[GW (G0W0@r2SCAN)] anti-K2NiF4-type K4OBr2: calculated largest E_g near the Fermi energy = 2.578 eV, calculated occupied-unoccupied gap = 2.578 eV
[GGA-PBEsol] FeNi6Ga (P4/mmm, #123), neutral Ga monovacancy, calculated in a cell of 32 atoms: D(E) averaged from about 0.4 eV below to about 0.4 eV above E_F = 0.918 states/eV per atom, spin polarisation near the Fermi level = -35.71 %, net spin magnetization integrated over the cell = 22.18 μ_B, largest atomic spin magnetic moment = 2.809 μ_B
[r2SCAN+D4] YbZn11 (I41/amd, #141): D(E) averaged from about 0.4 eV below to about 0.4 eV above E_F = 0.915 states/eV per atom
[r²SCAN] KNaPdS2 (Cmc21, #36): cell volume per atom = 22 Å3/atom
[GGA-PBEsol] Au9Ag2Sn (P4/mmm): D(E) averaged from about 0.4 eV below to about 0.4 eV above E_F = 0.342 states/eV per atom
[r2SCAN+D3(BJ)-ATM] KAsF6 (R-3m), (11-20) surface, 15.0 Å film: calculated lowest direct band-gap energy E_dir = 6.463 eV
[MS-PBEl] V3Al2C (P4132, #213): D(E) averaged from about 0.4 eV below to about 0.4 eV above E_F = 0.499 states/eV per atom
[r2SCAN+D3(BJ)-ATM] SrIn2P2 (R-3m), (11-20) surface, 4.1 Å film: calculated band gap = 1.4 eV
[BEEF-vdW] Nb3As2P (Imm2), neutral P-on-As antisite (site 2 of 3), 36-atom cell, from the pure elements (remark: doubtful: it includes the strain energy of another functional's geometry): ΔE_f = -0.6 eV
[r2SCAN+D3(BJ)-ATM] Cs2VF4 (I4/mmm, #139), (100) facet, d_slab = 4.2 Å (remark: not the ground state; doubtful: it includes the strain energy of another functional's geometry): E_surf = 0.4 J/m^2
[GGA-PBEsol] La3Bi7, thin film exposing the (010) face, t ≈ 13 Å, outermost Bi atoms replaced with Sn (remark: doubtful): D(E) averaged from about 0.2 eV below to about 0.2 eV above E_F = 0.699 states/eV per atom
[r2SCAN+D3(BJ)-ATM] Sc3P (Pnma), Hf substituting for Sc (3-fold site), 1 in 24: ΔE_sub = 0.3 eV
[r2SCAN+rVV10+SOC] ordered Sn3SbTe0.5Se1.5 (P-1, #2), S at the Se position (site 2 of 2), 1 out of 9 (remark: doubtful: it includes the strain energy of another functional's geometry): ΔE_sub = 0.0 eV
[PBEsol+DMFT] NbCo4Cu (F-43m, #216), Zn at the Co position, 1 out of 16: largest local d moment surviving at long times in the paramagnet = 0.447 μ_B, max. d-shell μ_inst = 1.764 μ_B
[r2SCAN+rVV10] A15 V3Ir, Pt at the Ir position, 12.5% Pt doping: D(E) averaged from about 0.4 eV below to about 0.4 eV above E_F = 0.760 states/eV per atom
[r²SCAN] Hg5O4Br2 (Ibam, #72), neutral antisite Br on the Hg sublattice (site 3 of 3), calculated in a cell of 44 atoms: net spin magnetization integrated over the cell = 1 μ_B, largest atomic spin magnetic moment = 0.316 μ_B